First-principles data

1. α-quartz SiO2(0001) with 9.7 geminal silanols per nm², ordered monolayer of the aminosilane C8H21NSi (O-H* + R-SiMe2(NMe2) → O-SiMe2R* + HNMe2, R = butyl), 2.44 molecules per nm², 2 per cell: rev-vdW-DF2 no. of gauche bonds in tails 0 per cell, mean molecule–substrate bond count 1 per molecule, average distance from the adsorbate's Si to the surface O atoms it is bonded to 1.70 Å
2. a-InGaZnO4, O atom (neighbours Zn at 1.90 Å (which has 4 O), Zn at 1.97 Å (5 O), In at 2.11 Å (6 O), Zn at 2.26 Å (5 O)), defect-free, quenched sample 3: r2SCAN ΔSCF (remark: not checked against measurements; a learned potential made the glass) O 1s core-level binding energy shift relative to the O average in the defect-free film -0.75 eV